Calculated properties

BaHgGeSe4 (Ama2) was studied in DFT-r2SCAN, where its effective mass of electrons equals 0.47 m_0.